Simulation summary

Crystal & Symmetry & Method & Remark & Thermopower S (undoped, a direction, 300 K) [uV/K] & Thermopower S (undoped, a direction, 600 K) [uV/K] & Thermopower S (undoped, a direction, 900 K) [uV/K] & Thermopower S (undoped, c direction, 300 K) [uV/K] & Thermopower S (undoped, c direction, 600 K) [uV/K] & Thermopower S (undoped, c direction, 900 K) [uV/K] \\
\hline
PbInRh$_3$S$_2$ & R$\bar{3}$m & r2SCAN with spin–orbit coupling & The undoped crystal's own electrons and holes change the coefficient by 10 μV/K or more up to 10²¹ per cm³ at 300 K, up to 10²¹ at 600 K and up to 10²¹ at 900 K, and the second set's often at heavier doping and lower temperature too. Those values, of which some even have their sign reversed, hang on the overlap, and on giving electrons and holes the same relaxation time. r2SCAN can close a real gap. HSE06 gives these bands no gap & -24 & -28 & -24 & 25 & 53 & 72 \\